DFT results

formula  symmetry  theory  mean Bader charge (Zr) [e]  mean Bader charge (Ti) [e]  mean Bader charge (As) [e]
ordered Zr0.25Ti0.75As  P3m1  r²SCAN  1.62  1.46  -1.50